DFT results

Q: What does one-shot HSE06 on r²SCAN+rVV10 orbitals and geometries give for an isolated slab with 5 metal-atom layers built from bulk Fm-3m HfO2 in the (111) orientation (at -1.5% biaxial strain, bare, held to its symmetry) (remark: not checked against measurements)?
A: The energy of the corresponding bulk at the same strain with respect to unstrained monoclinic (P21/c) bulk is 254.0 meV per cation.

Task: estimate the ωB97M(2) with measured sublimation enthalpies result for the reaction MoO2Cl2(g) + H2O(g) → Mo(s) + 3/2 O2(g) + 2 HCl(g) (remark: the same calculation in ωB97M-V missed its lab check).
Answer: ΔH_rxn(298 K) 7.18 eV

Task: estimate the ωB97M-V//ωB97X-D3(BJ) result for dissociative electron attachment to gas-phase HfOCl yielding HfO⁻ + Cl (remark: not checked against measurements).
Answer: 0 K thermochemical limit for the reaction 3.65 eV

Task: estimate the r²SCAN+rVV10//rev-vdW-DF2 result for the reaction SiF2* → SiF* + F* on Si-terminated NiSi2(111) (remark: the same calculation in rev-vdW-DF2 missed its lab check).
Answer: intrinsic activation energy of the surface step, from the adsorbed reactant 0.60 eV and Ea,app (from the gas-phase reactant) -1.19 eV

Q: What does r²SCAN on r²SCAN+rVV10 geometries give for a C atom (bonded to H, O and 2 C) of intact adsorbed AlMe2(OiPr) on bare (110) face of RuAl (coverage = 1.00/nm2) (remark: at best metastable, as a reacted form is lower)?
A: The Bader effective charge of carbon in the ground state is 0.52 e, the q_Bader(C) with the core hole (hole charge included) is -0.56 e and the adsorbate's uptake of Bader electrons in response to core ionisation (overstates the charge transfer) is 0.50.

Q: What does r²SCAN+rVV10 give for the reaction O-[C3H9Si]* + MoO2Cl2 → O-MoO2Cl* + [C3H9Si]Cl at a full inhibitor layer of (dimethylamino)trimethylsilane (bound by SiMe3(NMe2) + H* → SiC3H9* + C2H7N; 3.4 per nm²) on amorphous InGaZnO4 with 6.9 OH per nm² (1.16 nm² cell) (remark: one patch of a glass that a learned potential made; the slab has a lower form)?
A: The qB(reacting O, TS) from Bader charge analysis is -1.24 e, the qB(reacting Si, TS) from Bader charge analysis is 2.89 e, the qB(reacting Mo, TS) from Bader charge analysis is 2.56 e and the qB(reacting Cl, TS) from Bader charge analysis is -0.71 e.

Q: What does r²SCAN molecular dynamics give for a recoiling O atom in SiO2 (α-quartz structure, bonded to 2 Si, 180-atom cell at 0 K, kicked along [-0.78 1 -0.22 -0.16], 89° from pointing at a bonded neighbour, on a line that passes 0.8 Å from the O atom 3.5 Å ahead, one trajectory after a recoil of 13.1 eV)?
A: The recoil atom displacement after 2.68 fs is 0.34 angstrom, the recoil atom displacement after 4.48 fs is 0.55 angstrom, the recoil atom displacement after 6.29 fs is 0.76 angstrom, the recoil atom displacement after 8.17 fs is 0.96 angstrom, the recoil atom displacement after 12.3 fs is 1.34 angstrom and the recoil atom displacement after 18.78 fs is 1.77 angstrom.

Q: What does rev-vdW-DF2 give for the band of the Si-H stretch of SiH bonded to Ge and two Si (one mode per cell) at the reacting site after the step Si2H6(g) → Si2H5* + H* (at the two atoms of one dimer (bare Si and bare Si)) on clean Si0.75Ge0.25(001)-2×1 (2.4 nm² cell) (remark: the product may have lower forms)?
A: The ⟨d⟩ of the stretching bonds is 1.507 angstrom.

Q: What does harmonic transition-state theory on r²SCAN+rVV10//rev-vdW-DF2 give for the surface step ScBr3* + AlH2* → AlH2Br* + ScBr2* on the Al/Sc-terminated (111) face of Al3Sc (remark: the same calculation in rev-vdW-DF2 missed its lab check on barriers)?
A: The common logarithm of the rate constant of the forward reaction in s⁻¹ per site, at 200 °C and unit coverages is -3.3, the common logarithm of the rate constant of the forward reaction in s⁻¹ per site, at 300 °C and unit coverages is -0.5, the common logarithm of the rate constant of the forward reaction in s⁻¹ per site, at 400 °C and unit coverages is 1.4 and the log10 of the reverse reaction rate per site in s⁻¹ at unit coverages and 300 °C is 8.6.

Q: What does PBEsol give for F interstitial at the coincidence-site-lattice interface between NiAl(110) and Si-terminated 3C-SiC(111) (one solute atom per 1.16 nm², with SiC strained 1.4% and -0.6% to fit a 10:14 surface-cell match at 10.9° rotation) (remark: the same calculation in r2SCAN missed its lab check; an idealized interface, with no sites tried inside the SiC; includes a transfer of charge that parted faces wouldn't have)?
A: The Rice-Wang change in work of separation per solute atom, solute on the SiC fracture surface (negative if embrittling) is -3.07 eV.

Task: estimate the r²SCAN ΔSCF on r²SCAN+rVV10 geometries result for an F atom (bonded to Si of the surface) of reacted NF3 (split into F2N (on Ge) and F (on Si)) on Si0.5Ge0.5(100)-(2×1), with one H on each dimer atom (coverage 0.82 per nm²) (remark: not checked against measurements; one random arrangement of the alloy; other products may be lower).
Answer: F 1s binding energy minus that of F bonded to N in gaseous NF3 -4.49 eV, initial-state contribution to the fluorine 1s chemical shift from fluorine bonded to nitrogen in NF3 vapour -2.37 eV and F 1s final-state shift (screening part only) vs. N-bonded F in NF3(g) -2.12 eV

Task: estimate the a mean-field microkinetic model on r²SCAN+rVV10//rev-vdW-DF2 (worse than guessing on published processes) result for the thermal ALD cycle IrH(CO)4 / purge / N2O / purge for Ir on Ir(111) (doses: 10 Pa for 2 s then 100 Pa for 10 s, with 5 s purges) (remark: this model missed its lab check; the model has no sink for the precursor's carbon, so any that stays limits growth; self-limited growth).
Answer: net Ir gain per ALD cycle at a substrate temperature of 100 °C 4.2 atoms/nm²

Q: What does r²SCAN-D4/SMD//B3LYP-D4 give for the cleavage of the Si–H bond in the silicon cluster model Si(SiH3)3–H by H3PO4 in aqueous solution (direct mechanism with no adduct intermediate, 3 additional explicit waters, etchant concentration 1 mol/L) (remark: this method missed its lab check; the change with temperature is unreliable)?
A: The log10 of the per-bond transition state theory rate in s⁻¹ at 80 °C in 1 M etchant is -4.6 and the log10 of the per-bond transition state theory rate in s⁻¹ at 160 °C in 1 M etchant is -2.9.

Q: What does ωB97X-D3(BJ) give for gaseous Ga(AsH3) (name: (arsine)gallium)?
A: The distance between Ga and As is 2.750 angstrom.

Q: What does ωB97M-V//ωB97X-D3(BJ) give for gaseous HfCp(OMe)3 (name: (cyclopentadienyl)trimethoxohafnium)?
A: The cation relaxation energy (E_relaxed − E_neutral geometry) is -0.71 eV.

Q: What does PBEsol on rescaled r²SCAN geometries give for the O-O pair (interstitial O) in Ru in P6_3/mmc, #194 (96-site supercell, O–O distance 1.95 Å, 3 shared host neighbors, each O coordinated by 4 Ru) (remark: not checked against measurements; the interaction reaches far, so further shells and periodic images may matter)?
A: The binding energy (positive for attraction) is -2.228 eV.

Q: What does HSE06 give for three-coordinate P bonded to three Si atoms in place of a dangling-bond Si near the HfO2/Si(001) boundary (0.6 Å beneath the top (001) surface of Si in contact with HfO2, interface 1) (remark: one site in one model; shallow levels aren't counted)?
A: The charge state of lowest formation energy over the whole Si band gap is 0.00 e.

Q: What does r2SCAN give for a Zn atom (bonded to 4 O at 1.93 to 2.09 Å) in amorphous In-Ga-Zn oxide (In:Ga:Zn = 2:1:2) (defect-free, quenched sample 4) (remark: such values missed their lab check; a learned potential made the glass)?
A: The nuclear quadrupole coupling constant C_Q of ⁶⁷Zn is -27.1 MHz and the EFG asymmetry parameter η is 0.11.

Q: What does transition-state theory on rev-vdW-DF2//r²SCAN+rVV10 give for the reaction [C6H5N]H* + MoCp2H2 → [C6H5N]MoH(C5H5)2* + H2 (MoCp2H2 = bis(cyclopentadienyl)dihydridomolybdenum) at a full inhibitor layer of aniline (bound by aniline → C6H6N* + ½ H2; 4.5 per nm²), less one molecule per cell, on bare (100) face of TiN (surface cell area 1.78 nm², p = 10 Pa) (remark: not checked against measurements; a higher saddle may lie on the way; a spectator ligand has slipped on or left its metal; an unconfirmed saddle; with estimated vibrations)?
A: The Arrhenius activation energy of the reaction from the adsorbed state at 250 °C is 3.52 eV, the log10[k(250 °C)/s⁻¹] for the adsorbed precursor state reacting is -21.6 and the log10 of the reactive sticking coefficient at 250 °C is -36.0.

Task: estimate the scalar-relativistic r²SCAN result for the strontium–xenon neutral-atom pair in isolation (different orbitals for different spins, lowest state found).
Answer: ⟨S^2⟩ at 2.4 Å separation 0.00, ⟨S^2⟩ at 2.6 Å separation 0.00, ⟨S^2⟩ at 2.8 Å separation 0.00, ⟨S^2⟩ at 3 Å separation 0.00, ⟨S^2⟩ at 3.25 Å separation 0.00 and ⟨S^2⟩ at 3.5 Å separation 0.00

Q: What does PBEsol + Landauer transport give for the asymmetric 50.1° grain boundary (2 -3 0)/(-2 8 -7) (Σ39) in fcc Cu (remark: the same calculation in r2SCAN missed its lab check; a lower structure may exist; a form of nearly equal energy has another resistance)?
A: The specific resistance (resistance × area) is 0.226 fΩ m², the average probability of electron reflection is 20.9 % and the Landauer conductance per unit area is 0.9217 ×10¹⁵ S/m².

Q: What does ωB97M-V//ωB97X-D3(BJ) give for gaseous GaMe(OiPr) (name: isopropoxo(methyl)gallium)?
A: The Ga 4s weight in the excess-electron MO of the relaxed anion is 32 %, the Ga 4p weight in the excess-electron MO of the relaxed anion is 29 %, the C 2p weight in the excess-electron MO of the relaxed anion is 18 %, the O 2p weight in the excess-electron MO of the relaxed anion is 6 %, the H 1s weight in the excess-electron MO of the relaxed anion is 4 % and the fraction of the excess-electron orbital not spanned by the occupied free-atom shells at the anion equilibrium geometry is 7 %.

Task: estimate the r²SCAN+rVV10 result for the reaction N-H* + Hf(MeCp)2Me2 → N-Hf(MeCp)2Me* + CH4 (Hf(MeCp)2Me2 = dimethylbis(methylcyclopentadienyl)hafnium) at a full inhibitor layer of acetic acid (bound by AcOH + NH2* → C2H3O2* + NH3; 4.3 per nm²) on amorphous Si3N4 with 4.3 NH2 and 4.3 NH per nm² (1.16 nm² cell) (remark: not checked against measurements; its edge-sharing tetrahedra may be unusually reactive; one patch of a glass that a learned potential made; the slab has a lower form).
Answer: energy of the transition state with respect to the separated reactants 1.63 eV, surface reaction barrier starting from the adsorbed state 2.56 eV and TS energy on the inhibited surface relative to that on the uninhibited surface, each at its best site 1.52 eV

Task: estimate the rev-vdW-DF2 result for the band of the bend of NH bonded to Al and Hf (mixed with the rock of NH2 bonded to Al; the lower in wavenumber of 2 such; one mode per cell) at the reacting site after the step N-H* + Hf(NEtMe)4 → N-Hf(NEtMe)3* + HNEtMe on AlN(10-10), with one NH2 on each top Al and one H on each top N (0.9 nm² cell) (remark: the product may have lower forms).
Answer: harmonic vibrational wavenumber ν̃ 676 cm-1